Calculated properties

[r2SCAN] Fe2NiB (I-4): ΔE_f = -0.16 eV atom⁻¹
[r2SCAN] Cu6InGe (Pmm2): ΔE_f = 0.01 eV atom⁻¹
[HSE06] Zn4B6O13 (I-43m): ΔE_f = -2.24 eV atom⁻¹
[r2SCAN] CaY2O4 (Fd-3m): ΔE_f = -3.63 eV atom⁻¹
[rev-vdW-DF2] Ne63Br (Fm-3m): ΔE_f = -0.01 eV atom⁻¹
[r2SCAN+rVV10] Ba2GeTe2S2 (P21/m): ΔE_f = -1.53 eV atom⁻¹
[HSE06] Bi16SiO19(SO3)7 (P1): ΔE_f = -1.26 eV atom⁻¹
[r2SCAN+rVV10] CsTaS3 (P63mc): ΔE_f = -1.36 eV atom⁻¹
[r2SCAN] Fe4CoGe2 (R-3m): ΔE_f = -0.01 eV atom⁻¹
[LDA] ThAs (Fm-3m): ΔE_f = -1.40 eV atom⁻¹
[r2SCAN+rVV10] Hf3Zn2Ga10Al (C2): ΔE_f = -0.29 eV atom⁻¹
[PBEsol] Zr9O2N4 (P-3c1): ΔE_f = -1.82 eV atom⁻¹
[r2SCAN+rVV10] BaHgSnS4 (Ama2): ΔE_f = -1.04 eV atom⁻¹
[r2SCAN] YRh2Si2 (I4/mmm): ΔE_f = -1.19 eV atom⁻¹
[r2SCAN] MnPt6Cu (Fm-3m): ΔE_f = -0.31 eV atom⁻¹
[r2SCAN] usovite (Ba2CaMgAl2F14): ΔE_f = -4.07 eV atom⁻¹